DFT results

Compound; Symmetry; Case; Method; Remark; Result
PtInSn; F-43m; -; LDA; doubtful; "density of states within about 0.4 eV of the Fermi level 0.340 states/eV per atom; energy of mixing from PtSn2 and PtIn2 in the Fm-3m structure -29.63 meV/atom"
BaCu3O4; Cmmm; -; LDA+U; -; "density of states within about 0.4 eV of the Fermi level 0.344 states/eV per atom; largest spin moment on one atom 0.007 μB"
NiIn2; Fm-3m; -; vdW-DF-cx; doubtful; density of states within about 0.4 eV of the Fermi level 0.426 states/eV per atom
Hf5Mo; Cmmm; -; r2SCAN+D3(BJ)-ATM; -; density of states within about 0.4 eV of the Fermi level 0.968 states/eV per atom
ordered TaPTe0.5Se0.5; C2; -; SG4; -; "density of states within about 0.4 eV of the Fermi level 0.452 states/eV per atom; energy of mixing from TaPSe and TaPTe in the Immm structure 28.39 meV/atom"
ZnAu; P-3m1; 3 + 3 superlattice; PBEsol; -; "density of states within about 0.4 eV of the Fermi level 0.302 states/eV per atom; Drude plasma energy (mean over directions) 7.909 eV; Drude plasma energy (in the basal plane) 8.493 eV; Drude plasma energy (along c) 6.587 eV; resistivity times mean free path, ρλ (mean over directions) 9.211 10⁻¹⁶ Ω m²; resistivity times mean free path, ρλ (in the basal plane) 7.864 10⁻¹⁶ Ω m²"
YSc3C2; R-3m; -; HSE12s; -; "density of states within about 0.4 eV of the Fermi level 0.443 states/eV per atom; shear modulus (Hill average) 52.93 GPa; Young's modulus (Hill average) 131.5 GPa; elastic constant C11 218.9 GPa; elastic constant C12 54.01 GPa; elastic constant C13 25.31 GPa"
La4Pt2Cu3Ag3; Fmm2; -; r2SCAN; -; "density of states within about 0.4 eV of the Fermi level 0.621 states/eV per atom; highest zone-centre vibration of the computed cell 208.9 cm⁻¹"
Ru6Zn2Si3Ge; I4mm; -; vdW-DF-cx; -; density of states within about 0.4 eV of the Fermi level 0.596 states/eV per atom
Y8Si5C; I-4; biaxial ε∥ = +2.4%, (001) plane; HSEsol; -; "density of states within about 0.4 eV of the Fermi level 0.272 states/eV per atom; energy relative to the unstrained cell 14.98 meV/atom; mean in-plane stress, positive in tension 4.165 GPa"
B2 PdCu; Pm-3m; -; rSCAN; -; density of states within about 0.4 eV of the Fermi level 1.058 states/eV per atom
YNi4Ge; Cmmm; -; r2SCAN; -; "density of states within about 0.4 eV of the Fermi level 0.648 states/eV per atom; highest zone-centre vibration of the computed cell 311.7 cm⁻¹"